DFT results

| Compound | Case | Method | Remark | Result |
|---|---|---|---|---|
| reconstructed amorphous Si3N4 with NH2 and NH, plus 3.4 HCl per nm² | recoil ejection of SiCl(NH2) from the surface, kick along the outward normal to the group SiCl(NH2) as a whole, which has 2 Si-N bonds to the surface and whose Si lies 1.89 Å below the highest atom, 1.16 nm² cell at 0 K | DFT-r2SCAN | a learned potential made the glass | average Bader charge on the bonded N neighbours prior to recoil -2.15 e |
| TiN(100) partially O-substituted on the N sublattice at 8.4 per nm², initially bare | recoil ejection of TiO from the surface, kick along the outward normal to the group TiO as a whole with ligands that it shared with its neighbours, which has 2 Ti-N, 2 Ti-O and 4 O-Ti bonds to the surface and whose Ti lies 0.36 Å below the highest atom, 0.71 nm² cell at 0 K | DFT-r2SCAN | - | average Bader charge on the bonded N neighbours prior to recoil -1.81 e; average Bader charge on the bonded O neighbours prior to recoil -1.44 e; average Bader charge on the bonded Ti neighbours prior to recoil 1.66 e |